Calculated properties

KGdO2 (space group R-3m) was studied in DFT-r2SCAN, where its mean atoms-in-molecules (AIM) charge on K equals 0.81 e, its mean atoms-in-molecules (AIM) charge on Gd equals 2.07 e and its mean atoms-in-molecules (AIM) charge on O equals -1.44 e. TiCoCu (space group Cmcm, #63) was studied in DFT-r2SCAN, where its mean atoms-in-molecules (AIM) charge on Ti equals 1.35 e, its mean atoms-in-molecules (AIM) charge on Co equals -0.97 e and its mean atoms-in-molecules (AIM) charge on Cu equals -0.38 e. C₁₀H₁₀N₄O₂S₂ (space group P-1, #2) was studied in r2SCAN+rVV10, where its mean atoms-in-molecules (AIM) charge on C equals 0.24 e, its mean atoms-in-molecules (AIM) charge on H equals 0.14 e, its mean atoms-in-molecules (AIM) charge on O equals -1.22 e, its mean atoms-in-molecules (AIM) charge on N equals -0.46 e and its mean atoms-in-molecules (AIM) charge on S equals 0.22 e. Bi₃SnS₆ (space group P2₁/m, #11) was studied in r2SCAN+rVV10, where its mean atoms-in-molecules (AIM) charge on Bi equals 1.35 e, its mean atoms-in-molecules (AIM) charge on Sn equals 1.29 e and its mean atoms-in-molecules (AIM) charge on S equals -0.89 e. Within DFT-r2SCAN, SrLa₂Mg₉ (space group R-3m, #166) is found to have a mean atoms-in-molecules (AIM) charge on Sr of 1.28 e, a mean atoms-in-molecules (AIM) charge on La of 0.82 e and a mean atoms-in-molecules (AIM) charge on Mg of -0.32 e. Y₂ScIn₃ (space group P4/mmm, #123) was studied in DFT-r2SCAN, where its mean atoms-in-molecules (AIM) charge on Y equals 1.38 e, its mean atoms-in-molecules (AIM) charge on Sc equals 1.34 e and its mean atoms-in-molecules (AIM) charge on In equals -1.37 e. Within r2SCAN+U, SrCo₃Pd₄O₁₂ (space group Im-3, #204) is found to have a mean atoms-in-molecules (AIM) charge on Sr of 1.64 e, a mean atoms-in-molecules (AIM) charge on Co of 1.50 e, a mean atoms-in-molecules (AIM) charge on Pd of 1.39 e and a mean atoms-in-molecules (AIM) charge on O of -0.98 e. 2H-CrS₂ (space group P6₃/mmc, #194) was studied in r2SCAN+rVV10, where its mean atoms-in-molecules (AIM) charge on Cr equals 1.28 e and its mean atoms-in-molecules (AIM) charge on S equals -0.64 e. Within r2SCAN+U, Y₂ZnMnO₆ (space group P2₁/c, #14) is found to have a mean atoms-in-molecules (AIM) charge on Y of 2.25 e, a mean atoms-in-molecules (AIM) charge on Zn of 1.37 e, a mean atoms-in-molecules (AIM) charge on Mn of 1.98 e and a mean atoms-in-molecules (AIM) charge on O of -1.31 e. YSc₂Zn₆ (space group P6/mmm, #191) was studied in DFT-r2SCAN, where its mean atoms-in-molecules (AIM) charge on Y equals 1.59 e, its mean atoms-in-molecules (AIM) charge on Sc equals 1.54 e and its mean atoms-in-molecules (AIM) charge on Zn equals -0.78 e. Na₂ZnSiO₄ (space group Pc, #7) was studied in DFT-r2SCAN, where its mean atoms-in-molecules (AIM) charge on Na equals 0.88 e, its mean atoms-in-molecules (AIM) charge on Zn equals 1.31 e, its mean atoms-in-molecules (AIM) charge on Si equals 3.30 e and its mean atoms-in-molecules (AIM) charge on O equals -1.59 e. Li₃InRh₂O₆ (space group C2/m, #12) was studied in DFT-r2SCAN, where its mean atoms-in-molecules (AIM) charge on Li equals 0.91 e, its mean atoms-in-molecules (AIM) charge on In equals 1.90 e, its mean atoms-in-molecules (AIM) charge on Rh equals 1.26 e and its mean atoms-in-molecules (AIM) charge on O equals -1.19 e. BiSnBS₄ (space group P2₁, #4) was studied in r2SCAN+rVV10, where its mean atoms-in-molecules (AIM) charge on Bi equals 1.33 e, its mean atoms-in-molecules (AIM) charge on Sn equals 1.10 e, its mean atoms-in-molecules (AIM) charge on B equals 1.77 e and its mean atoms-in-molecules (AIM) charge on S equals -1.05 e. Ni₂RhTe₄ (space group Imma, #74) was studied in DFT-r2SCAN, where its mean atoms-in-molecules (AIM) charge on Ni equals 0.08 e, its mean atoms-in-molecules (AIM) charge on Rh equals -0.19 e and its mean atoms-in-molecules (AIM) charge on Te equals 0.01 e. La2NiAg3 (space group Pmm2) was studied in DFT-r2SCAN, where its mean atoms-in-molecules (AIM) charge on La equals 1.46 e, its mean atoms-in-molecules (AIM) charge on Ni equals -0.74 e and its mean atoms-in-molecules (AIM) charge on Ag equals -0.73 e. Within r2SCAN+U, Ba2Co2ClF7 (space group P21/m) is found to have a mean atoms-in-molecules (AIM) charge on Ba of 1.74 e, a mean atoms-in-molecules (AIM) charge on Co of 1.50 e, a mean atoms-in-molecules (AIM) charge on Cl of -0.75 e and a mean atoms-in-molecules (AIM) charge on F of -0.82 e. Within r2SCAN+rVV10, C₁₀H₉NO₅S (space group P-1, #2) is found to have a mean atoms-in-molecules (AIM) charge on C of 0.37 e, a mean atoms-in-molecules (AIM) charge on H of 0.10 e, a mean atoms-in-molecules (AIM) charge on O of -1.26 e, a mean atoms-in-molecules (AIM) charge on N of -1.42 e and a mean atoms-in-molecules (AIM) charge on S of 3.11 e. Within r2SCAN+U, Ce₂O₂IBr (space group P4mm, #99) is found to have a mean atoms-in-molecules (AIM) charge on Ce of 2.07 e, a mean atoms-in-molecules (AIM) charge on O of -1.34 e, a mean atoms-in-molecules (AIM) charge on I of -0.70 e and a mean atoms-in-molecules (AIM) charge on Br of -0.76 e. Within DFT-r2SCAN, MgNi₁₂B₅ (space group Immm, #71) is found to have a mean atoms-in-molecules (AIM) charge on Mg of 1.57 e, a mean atoms-in-molecules (AIM) charge on Ni of -0.06 e and a mean atoms-in-molecules (AIM) charge on B of -0.18 e. Hf₃TiC₂Se₂ (space group P3m1, #156) was studied in DFT-r2SCAN, where its mean atoms-in-molecules (AIM) charge on Hf equals 1.82 e, its mean atoms-in-molecules (AIM) charge on Ti equals 1.58 e, its mean atoms-in-molecules (AIM) charge on C equals -2.23 e and its mean atoms-in-molecules (AIM) charge on Se equals -1.29 e. Ca₆Mg₂₃ (space group Fm-3m, #225) was studied in DFT-r2SCAN, where its mean atoms-in-molecules (AIM) charge on Ca equals 1.26 e and its mean atoms-in-molecules (AIM) charge on Mg equals -0.33 e. La₆Ru₂PtCl₃ (space group C2/m, #12) was studied in r2SCAN+rVV10, where its mean atoms-in-molecules (AIM) charge on La equals 1.37 e, its mean atoms-in-molecules (AIM) charge on Ru equals -1.86 e, its mean atoms-in-molecules (AIM) charge on Pt equals -1.85 e and its mean atoms-in-molecules (AIM) charge on Cl equals -0.89 e. NbMoS₃ (space group P2₁/m, #11) was studied in DFT-r2SCAN, where its mean atoms-in-molecules (AIM) charge on Nb equals 1.49 e, its mean atoms-in-molecules (AIM) charge on Mo equals 1.24 e and its mean atoms-in-molecules (AIM) charge on S equals -0.91 e. C₁₅H₁₆INO₃ (space group P2₁, #4) was studied in r2SCAN+rVV10, where its mean atoms-in-molecules (AIM) charge on C equals 0.25 e, its mean atoms-in-molecules (AIM) charge on H equals 0.06 e, its mean atoms-in-molecules (AIM) charge on O equals -1.19 e, its mean atoms-in-molecules (AIM) charge on N equals -1.26 e and its mean atoms-in-molecules (AIM) charge on I equals 0.10 e. Within r2SCAN+U+rVV10, CsW₃Br₃Cl₄ (space group P-31c, #163) is found to have a mean atoms-in-molecules (AIM) charge on Cs of 0.88 e, a mean atoms-in-molecules (AIM) charge on W of 1.13 e, a mean atoms-in-molecules (AIM) charge on Br of -0.64 e and a mean atoms-in-molecules (AIM) charge on Cl of -0.58 e. Within DFT-r2SCAN, Sr₃Al₂MoO₉ (space group P-3m1, #164) is found to have a mean atoms-in-molecules (AIM) charge on Sr of 1.62 e, a mean atoms-in-molecules (AIM) charge on Al of 2.60 e, a mean atoms-in-molecules (AIM) charge on Mo of 2.83 e and a mean atoms-in-molecules (AIM) charge on O of -1.43 e. LiSi2BO6 (space group P21) was studied in DFT-r2SCAN, where its mean atoms-in-molecules (AIM) charge on Li equals 0.91 e, its mean atoms-in-molecules (AIM) charge on Si equals 3.35 e, its mean atoms-in-molecules (AIM) charge on B equals 2.46 e and its mean atoms-in-molecules (AIM) charge on O equals -1.68 e. Ag₅Se₂F (space group Cm, #8) was studied in DFT-r2SCAN, where its mean atoms-in-molecules (AIM) charge on Ag equals 0.35 e, its mean atoms-in-molecules (AIM) charge on Se equals -0.50 e and its mean atoms-in-molecules (AIM) charge on F equals -0.76 e. Within r2SCAN+U+rVV10, BaMnCl₄ (space group I4₁/amd, #141) is found to have a mean atoms-in-molecules (AIM) charge on Ba of 1.64 e, a mean atoms-in-molecules (AIM) charge on Mn of 1.42 e and a mean atoms-in-molecules (AIM) charge on Cl of -0.76 e. Mg₅Ga₂Sn₂ (space group Cmce, #64) was studied in DFT-r2SCAN, where its mean atoms-in-molecules (AIM) charge on Mg equals 1.49 e, its mean atoms-in-molecules (AIM) charge on Ga equals -2.27 e and its mean atoms-in-molecules (AIM) charge on Sn equals -1.46 e. Ba2PtBi6 (space group P-3m1) was studied in r2SCAN+rVV10, where its mean atoms-in-molecules (AIM) charge on Ba equals 1.21 e, its mean atoms-in-molecules (AIM) charge on Pt equals -0.88 e and its mean atoms-in-molecules (AIM) charge on Bi equals -0.26 e. BaMgSiS₄ (space group P2₁/m, #11) was studied in DFT-r2SCAN, where its mean atoms-in-molecules (AIM) charge on Ba equals 1.55 e, its mean atoms-in-molecules (AIM) charge on Mg equals 1.70 e, its mean atoms-in-molecules (AIM) charge on Si equals 2.70 e and its mean atoms-in-molecules (AIM) charge on S equals -1.49 e.